Computed values

SiO2(101) surface (α-cristobalite) bearing 4.9 OH/nm² as single silanols, reaction O-Ni(C5H5)* + H2O → O-Ni(OH)* + CpH (co-reactant's ligand exchange; following O-H* + NiCp2 → O-Ni(C5H5)* + CpH; the grafted Ni is bonded to one O of the surface), in-plane supercell area 1.63 nm²; transition-state theory on HSE06-D3(BJ)//r2SCAN+rVV10 (remark: r2SCAN+rVV10 missed its lab check on barriers; a higher saddle may lie on the way; the products lie above the transition state); log rate (base 10, s⁻¹ per free site) with the gas at 1 Torr as the initial state, at 100 °C: -4.5; log rate (base 10, s⁻¹ per free site) with the gas at 1 Torr as the initial state, at 200 °C: -3.2; log rate (base 10, s⁻¹ per free site) with the gas at 1 Torr as the initial state, at 300 °C: -2.3; log rate (base 10, s⁻¹ per free site) with the gas at 1 Torr as the initial state, at 400 °C: -1.7; log10(k/s⁻¹) from the adsorbed state at 100 °C: -2.9; log10(k/s⁻¹) from the adsorbed state at 200 °C: 0.4
hydrogen-terminated germanium (111) with one Ge-H bond per top-layer atom, etch step (*Ge)SiH(OH)2 + HF(g) → *GeH + SiHF(OH)2(g) (HF breaking the last Si-Ge back bond), A_cell = 1.25 nm²; transition-state theory on HSE06-D3(BJ)//r2SCAN+rVV10 (remark: r2SCAN+rVV10 missed its lab check on barriers); log10 of the rate of passage through the TS in s⁻¹ per free site from the gas-phase reactant at 1 Torr and 25 °C: -16.2; log10 of the rate of passage through the TS in s⁻¹ per free site from the gas-phase reactant at 1 Torr and 250 °C: -8.1; log10 of the rate of passage through the TS in s⁻¹ per free site from the gas-phase reactant at 1 Torr and 600 °C: -3.8; log10(k/s⁻¹) for barrier crossing from the adsorbed state at 25 °C: -12.5; log10(k/s⁻¹) for barrier crossing from the adsorbed state at 250 °C: -1.7; log10(k/s⁻¹) for barrier crossing from the adsorbed state at 600 °C: 4.1